Calculated properties

Within binary-encounter-Bethe (BEB) theory on G0W0 levels//ωB97X-D3(BJ), gaseous HfCp(OH)2 (name: (cyclopentadienyl)dihydroxohafnium) (remark: not checked against measurements) is found to have a Maxwellian electron-impact ionization rate coefficient at Te = 2 eV of 1.9e-15 m³/s, a Maxwellian electron-impact ionization rate coefficient at Te = 3 eV of 9e-15 m³/s, a Maxwellian electron-impact ionization rate coefficient at Te = 5 eV of 4.1e-14 m³/s and a Maxwellian electron-impact ionization rate coefficient at Te = 10 eV of 1.7e-13 m³/s.

Within binary-encounter-Bethe (BEB) theory on G0W0 levels//ωB97X-D3(BJ), gaseous Ru(C4H6)(CO) (name: (butadiene)(carbonyl)ruthenium) (remark: not checked against measurements) is found to have a Maxwellian electron-impact ionization rate coefficient at Te = 2 eV of 1.3e-15 m³/s, a Maxwellian electron-impact ionization rate coefficient at Te = 3 eV of 7.4e-15 m³/s, a Maxwellian electron-impact ionization rate coefficient at Te = 5 eV of 3.8e-14 m³/s and a Maxwellian electron-impact ionization rate coefficient at Te = 10 eV of 1.7e-13 m³/s.

Within binary-encounter-Bethe (BEB) theory on G0W0 levels//ωB97X-D3(BJ), gaseous CoO(OH) (name: hydroxooxocobalt) (remark: not checked against measurements) is found to have a Maxwellian electron-impact ionization rate coefficient at Te = 2 eV of 1.1e-16 m³/s, a Maxwellian electron-impact ionization rate coefficient at Te = 3 eV of 1.1e-15 m³/s, a Maxwellian electron-impact ionization rate coefficient at Te = 5 eV of 7.7e-15 m³/s and a Maxwellian electron-impact ionization rate coefficient at Te = 10 eV of 4.3e-14 m³/s.

Within binary-encounter-Bethe (BEB) theory on G0W0 levels//ωB97X-D3(BJ), gaseous Hf(MeCp)(NMe2)2 (name: bis(dimethylamido)(methylcyclopentadienyl)hafnium) (remark: not checked against measurements) is found to have a Maxwellian electron-impact ionization rate coefficient at Te = 2 eV of 3.4e-15 m³/s, a Maxwellian electron-impact ionization rate coefficient at Te = 3 eV of 1.6e-14 m³/s, a Maxwellian electron-impact ionization rate coefficient at Te = 5 eV of 7.3e-14 m³/s and a Maxwellian electron-impact ionization rate coefficient at Te = 10 eV of 3.1e-13 m³/s.